Calculated properties

We ran HSE06 on Ge2BiSbTe5 in Cm, #8 and found that its calculated bandgap is 0.33 eV.

When RbKCaSnO4 in P2/m, #10 (+1.5% isotropic strain within the (001) plane) is calculated with HISS, the calculated bandgap is 4.57 eV.

When Sr3ZnO4 in Cmmm, #65 is calculated with GGA-PBEsol, the calculated bandgap is 1.89 eV.

We ran LDA on Sc2NiP in Amm2 and found that its calculated bandgap is 0.00 eV.

When K2GaF5 in P4/mmm, #123 is calculated with HSE06, the calculated bandgap is 7.92 eV.

When CsCl-type CoSi in Pm-3m (-2.25% biaxial strain in the (001) plane, other dimensions held) is calculated with rSCAN, the calculated bandgap is 0.00 eV.

We ran GGA-PBEsol on MgPb2Se3 in P-3m1, #164 and found that its calculated bandgap is 0.29 eV.

When Y4RuZn3 in P4/mmm, #123 is calculated with GGA-PBEsol, the calculated bandgap is 0.00 eV.

As measured, TiN (phase not stated) has a band gap of 0 eV (metallic, no gap). We ran HSE06 on TiN in Pm-3m, #221 and found that its calculated bandgap is 0.00 eV.

We ran HSE06 on Na2CdZn3AlGaS8 in P1, #1 and found that its calculated bandgap is 3.41 eV.

When Cu4SnPbS6 in Cm is calculated with LDA, the calculated bandgap is 0.00 eV.

Experiment gives unstrained CoPt (P4/mmm) a band gap of 0 eV (metallic, no gap). When CoPt in P4/nmm, #129 (in the unit cell of RuPt) is calculated with HSE06 (remark: doubtful: the cell isn't fully relaxed), the calculated bandgap is 0.00 eV.

We ran HSE06 on FeCo4 in I4/m, #87 and found that its calculated bandgap is 0.00 eV.

We ran HISS+SOC on TiAuSi2 in P4/mmm, #123 and found that its calculated bandgap is 0.00 eV.

When half-Heusler MgPtSb (+1% isotropic strain within the (110) plane) is calculated with HSE06, the calculated bandgap is 0.00 eV.

When RhAl in R-3m is calculated with LAK, the calculated bandgap is 0.00 eV.

We ran r²SCAN on BSbO4 in F-43m (remark: doubtful: two programs disagree under PBEsol) and found that its calculated bandgap is 3.02 eV.

We ran OFR2 on HfZn in P4/mmm, #123 (in the unit cell of TiZn) and found that its calculated bandgap is 0.00 eV.

Measurements on unstrained Si3N4 (amorphous) find a band gap of 5.0 eV (stoichiometric). We ran SG4 on β-Si3N4 in P6_3/m, #176 (+1% [0001] uniaxial strain) and found that its calculated bandgap is 3.97 eV.

We ran PBE0 on AlTe in R-3m, #166 and found that its calculated bandgap is 2.22 eV.

When antiperovskite Cr3PtN is calculated with HSE06 (remark: not the ground state; doubtful), the calculated bandgap is 0.00 eV.

We ran DD-r2SCANH on YAgS2 in P-421m (on the lattice of YAgSe2) and found that its calculated bandgap is 2.58 eV.

In the lab, Si0.5Ge0.5 (alloy, amorphous) shows an optical gap of 1.45 eV (film, hydrogenated a-Si,Ge:H, about 50 at.% Ge, glow discharge, Tauc plot). When wurtzite SiGe in P63mc (+1.2% biaxial strain in the (0001) plane) is calculated with HSE06, the calculated bandgap is 0.92 eV.

When TiV2TaSi4 in Pmm2, #25 is calculated with MS2, the calculated bandgap is 0.00 eV.